We ran r²SCAN on an In atom (neighbours O at 2.13, 2.13, 2.17, 2.21 and 2.23 Å; H at 1.87 Å; nearest metal Ga at 3.12 Å; 1.87 Å from the defect) at interstitial H (charge 0; as H on metal; nearest metals Zn at 1.7 Å, In at 1.9 Å, In at 2.8 Å, Zn at 2.9 Å and Zn at 3.0 Å) in amorphous oxide with a metal composition of In:Ga:Zn = 3:1:2 (remark: a learned potential made the glass; the structure isn't a minimum in HSE06; this form is never the stable one in HSE06) and found that its integrated s spin density within the atom's PAW sphere is -0.001 electrons, its p component of the local spin magnetization in the PAW sphere is 0.009 electrons and its d-orbital spin population in the atom's PAW sphere is 0.017 electrons.